Computed values

compound, space group, system, theory, remark, result
magnesium oxide (MgO), "Fm-3m, cubic", "vacancy-mediated sodium diffusion on the magnesium sublattice, path: the lowest for long-range travel, charge -3", DFT-HSE06, the pair may not be bound; a rival form or path lies close; not checked against measurements, "lowest eigenvalue of the saddle-point elastic dipole tensor relative to the orientation-averaged ground state (positive for lattice expansion) -2.0 eV; intermediate principal value of the saddle-point elastic dipole tensor relative to the orientation-averaged ground state (positive = expansive) -1.9 eV; maximum eigenvalue of the elastic dipole difference P_saddle − ⟨Pgs⟩, with ⟨ ⟩ the average over orientations (positive = expansive) 15.6 eV"
amorphous phase of In-Ga-Zn-O with 1:4:1 cation stoichiometry, -, "In atom (bonded to 5 O at 2.02 to 2.56 Å), pristine, quenched model 1", r2SCAN with semicore states, "such values missed their lab check, which had only other elements; a learned potential made the glass", ¹¹⁵In quadrupole coupling C_Q (eQV_zz/h) 299 MHz
fluorinated rutile SnO₂(110) (9.3 F/nm²), -, "reaction Sn* + 4 F* + Hacac(g) → Sn vacancy + SnF3(acac)(g) + HF(g) at a top Sn atom (originally bonded to 5 O and 1 F), 1.29 nm² surface cell", r2SCAN+rVV10, this method missed its lab check on which materials etch; sensitive to the slab's thickness, overall reaction energy per atom removed 5.44 eV
bare Cu(111), -, "reaction HfCp(NMe2)3 → Hf(C5H5)(NMe2)2* + NMe2* (HfCp(NMe2)3 = (cyclopentadienyl)tris(dimethylamido)hafnium) at a full inhibitor layer of 1-hexyne (bound by BuCCH → C6H9* + ½ H2; 6.1 per nm²), less one molecule per cell,, 1.48 nm² cell, gas at 10 Pa", transition-state theory on rev-vdW-DF2//r2SCAN+rVV10, "not checked against measurements; a surface atom is drawn up, over an unknown barrier; from a constrained structure, not a true saddle; the final products' energy is unknown; with estimated vibrations", "log10 of the site-normalised net rate (s⁻¹) at 150 °C, parallel reactions not considered -52.6; log10 of the site-normalised net rate (s⁻¹) at 250 °C, parallel reactions not considered -43.6; log10 of the site-normalised net rate (s⁻¹) at 350 °C, parallel reactions not considered -37.4"
2H-MoSe2 (P63/mmc) with Br on 6.25% of the Se sites (2.0×10²¹ cm⁻³), -, "bulk layered crystal, periodic array of neutral dopants, at the undoped r2SCAN+rVV10 lattice, no spin-orbit coupling", r2SCAN on r2SCAN+rVV10 geometries, not checked against measurements; the sampled k-points may miss some valleys, height of the Fermi level above the conduction band bottom in the undoped crystal with the same free-electron density and a uniform neutralising background 0.240 eV
germanium (Ge), "Fd-3m, cubic", fully relaxed (111)[-1-12] shear deformation, RPBE, past the first instability in r2SCAN, shear stress (true) at 24.5% applied shear strain 7.27 GPa; shear stress (true) at 26.2% applied shear strain 7.12 GPa; shear stress (true) at 28% applied shear strain 6.68 GPa
ZnF₂(110), -, "ligand transfer F* + AlCl(CH3)2 → Cl* + AlF(CH3)2, which hands Cl to a top Zn atom (originally bonded to 5 F), 1.65 nm² surface cell", transition-state theory on ωB97M-V//r2SCAN+rVV10, r2SCAN+rVV10 missed its lab check on barriers; a higher saddle may lie on the way; a lower path may exist; the products lie above the transition state, "log10 k (k in s⁻¹) at 150 °C, starting from the adsorbed state 8.0; log10 k (k in s⁻¹) at 250 °C, starting from the adsorbed state 8.8; log10 k (k in s⁻¹) at 350 °C, starting from the adsorbed state 9.3"
"free-standing Hf₀.₅Zr₀.₅O₂ slab (parent phase: polar orthorhombic Pca21, orientation: (111), cation layers: 3)", -, "P ∥ c, alternating Hf/Zr planes, unpassivated", r2SCAN+rVV10, not checked against measurements, E(parent bulk) − E(monoclinic P21/c bulk) 38.7 meV per cation; vacuum level (VL) offset of the +P face with respect to the −P face -0.88 eV
Ru(dmpd)2 adsorbed on Ru(0001), -, "dmpd: 2,4-dimethylpentadienyl", detailed balance with unit sticking on rev-vdW-DF2, this method missed its lab check on binding energies, log10 k_des(200 °C) in s⁻¹ 5.7; log10 k_des(300 °C) in s⁻¹ 7.8; log10 k_des(400 °C) in s⁻¹ 9.3
the gas-phase dissociative electron attachment e⁻ + VOBr3 → VOBr2 + Br⁻, -, -, CCSD(T)//ωB97X-D3(BJ), not checked against measurements; some of this molecule's thresholds have a large triples correction, thermodynamic threshold (T = 0 K) -0.39 eV
Al(C₂H₅)F* dissociation into AlF* and C₂H₅* on the Al/Ni-terminated NiAl(110) surface, -, -, optB88-vdW//rev-vdW-DF2, the same calculation in rev-vdW-DF2 missed its lab check; the saddle has no imaginary mode on a rigid slab, transition-state energy relative to the adsorbed reactant 0.91 eV
"interstitial H near the Si₀.₅Ge₀.₅/Si(001) heterointerface, Si₀.₅Ge₀.₅ coherent with the Si substrate", -, "0.0 Å into the Si from interface 1, bonded to 1 Ge + 1 Si at charge +1, bonded to 1 Si at charge -1", DFT-HSE06, one site in one model; this method missed its lab check, energy of the +1/-1 transition level relative to the valence-band edge of Si₀.₅Ge₀.₅ 0.22 eV; (+1/-1) charge transition level below the CBM of Si₀.₅Ge₀.₅ 0.52 eV; (+1/-1) charge transition level above the Si VBM 0.73 eV; distance of the (+1/-1) trap level below EC of Si 0.40 eV
"Al,Si-codoped polar orthorhombic (Pca2_1) ZrO₂ with Al on 6.25% and Si on 3.12% of the cation sites and compensating vacancies on 1.56% of the O sites", -, "cell and ions relaxed to zero stress, single Zr₂₉Al₂SiO₆₃ SQS cell", DFT-HSE06, the polar phase is strongly distorted, average clamped static dielectric constant 29.3; static dielectric constant along the long a axis at fixed strain 20.2; ε22^S (static) 29.8; clamped static relative permittivity along the polar axis c 38.0
Br⁻ + InHBr⁺ ion-pair channel of gas-phase InHBr₂ under electron impact, -, -, ωB97M-V//ωB97X-D3(BJ), not checked against measurements, thermodynamic threshold (T = 0 K) 7.36 eV
amorphous Si₄₀O₄₀N₁₈C₁₀H₁₄ cell representing SiOCN with 11 at.% H, -, "reaction Si-O + H2 → Si-H + H-O of one molecule with one Si-O bond, one bond chosen for a low TS, 1.67 Å long, coordination 3 O + 1 C at the attacked Si and 2 Si at the leaving O, angle at that O 158°", transition-state theory on r2SCAN+rVV10, "not checked against measurements; the glass is a bond-switching model; other bonds change too; may be several orders of magnitude too high; the highest of 2 saddles; rough, as the saddle's unstable mode wasn't resolved; no tunnelling or back reaction", "log10 of the first-order rate constant in s⁻¹ at 25 °C for a molecule adjacent to the bond -23.5; log10 of the rate in s⁻¹, normalized per bond, at the equilibrium gas loading for 1 bar and 25 °C -26.9"
uncovered (110) face of molybdenum, -, "C atom (in C2H5; bonded to 2 H and C, and to 3 Mo of the surface; one of 2 alike) of the adsorbed product of the step ZnEt* → Zn* + Et* (earlier: ZnEt2 dissociates at its bond to Et), adsorbed at a surface density of 0.89 × 10¹⁴ per cm²", r2SCAN+rVV10, the product may have lower forms, C-H bond distance 1.12 Å; r(C-C) 1.52 Å; shortest adsorbate–surface C–Mo distance 2.26 Å; d_max(C–Mo) to the surface 2.48 Å; height relative to the topmost heavy atom of the surface before adsorption 1.8 Å
clean (110) facet of W, -, "reaction Et2S2 → C2H5S* + C2H5S* (Et2S2 = diethyl disulfide), 1.13 nm² supercell", RPBE//r2SCAN+rVV10, not checked against measurements, reaction energy to the adsorbed products relative to the separated reactants (annealed surface) -3.46 eV
gaseous VO(NH2)2⁻, -, "triplet, anion of: diamidooxovanadium", ωB97X-D3(BJ), -, zero-point energy EZP 1.365 eV; lowest harmonic frequency 22 1/cm; maximum harmonic wavenumber ν̃_max 3654 1/cm
amorphous gallium zinc oxide with an atomic Ga:Zn ratio of 1:5, -, "Ga atom (bonded to 4 O; 3.73 Å from the defect) at an O vacancy holding one H (charge -1; as H on metal; the missing O was bonded to 4 Zn; nearest metals Zn at 1.4 Å, Zn at 1.6 Å, Zn at 1.8 Å, Zn at 2.2 Å and Zn at 3.6 Å)", LAK on r2SCAN geometries, "such values missed their lab check; a learned potential made the glass; metals trap two of the electrons, and in HSE06 such forms are almost never as stable as charge +1", ⁷¹Ga quadrupolar coupling constant C_Q 11.3 MHz
cubic boron arsenide, "F-43m, cubic", "hydrogen interstitial, minimum-energy configuration at every charge state", DFT-r2SCAN, not checked against measurements, "(+/0) charge transition level above the VBM 0.32 eV; ∂(ε(+1/0) − E_VBM)/∂P 2 meV/GPa; d(EC − ET)/dp, +1/0 level -9 meV/GPa"
F at the fcc Rh Σ9 (114)[1-10] symmetric tilt GB, -, "most stable solute configuration, Γ = 1/1.23 atoms/nm²", DFT-r2SCAN, -, nearest Rh neighbour distance from the F solute 2.15 Å; q_Bader of the F solute -0.68 e; V_Vor(F solute) 13.9 Å³
gaseous IrOBr4⁻, -, "triplet, anion of: tetrabromooxoiridium", B2GP-PLYP-D3(BJ)//ωB97X-D3(BJ), "the singlet is spin-contaminated, so the true gap is probably about twice this", ΔE(triplet → singlet) excluding zero-point energy 0.23 eV
hexagonal boron nitride, -, magnesium-on-boron substitution, DD-RSH-CAM, this method missed its lab check on levels, "PL FWHM (300 K, electron capture, initial charge 0) 0.76 eV"
the aqueous cleavage of the Si-N bond of Si(OH)3-NH2 (a cluster model of silicon nitride) by HF, -, "3 further explicit waters, etchant at 1 mol/L, associative path", r2SCAN-D4/SMD//B3LYP-D4, this method missed its lab check; ωB97M-V's Si-N barriers are far below those from measured etch rates, largest free energy barrier at 25 °C measured from the reactants or any preceding minimum 17.7 kJ/mol; log10 of the Eyring rate constant per bond (s⁻¹) at 25 °C and 1 M etchant 9.7